First-principles data

formula & case & method & remark & shortest bond length O-Ti [Å] & longest bond length O-Ti [Å] & bond length O-Hf (to the adsorbate) [Å] \\
\hline
O/TiN(111) (1 ML in bulk-continuation N sites, 1/3 of the O present as OH) & surface O atom (bonded to 3 Ti, and to Hf of the adsorbate; 0.2 Å above the adsorbate-free surface's top heavy atom) beside intact adsorbed HfBr4, coverage 1.08 × 10¹⁴ cm⁻² & r2SCAN+rVV10 & an idealized termination & 2.15 & 2.16 & 2.02 \\
clean (101) face of TiO2 in the anatase structure & surface O atom (bonded to 3 Ti, and to Hf of the adsorbate; 0.5 Å below the adsorbate-free surface's top heavy atom) beside the adsorbed product of the step HfCl4 → HfCl3* + Cl*, coverage 0.86 × 10¹⁴ cm⁻² & r2SCAN+rVV10 & the product may have lower forms & 1.98 & 2.22 & 2.27 \\